{"compound": "ZrTaB4", "space_group": "P6/mmm", "system": "partner: Zn(0001)", "method": "a learned potential, on a structure that it relaxed and DFT didn't", "work of adhesion to Zn(0001) by a learned potential, on a structure that it relaxed and DFT didn't [J/m²]": 3.03}